Simulation summary

formula & symmetry & method & remark & mixing enthalpy with respect to R3 Na$_2$GeTeO$_6$ and R3 Li$_2$GeTeO$_6$ [meV per atom] \\
\hline
NaLiGeTeO6 & R3 & rSCAN & doubtful: it includes the strain energy of another functional's geometry & 12.83 \\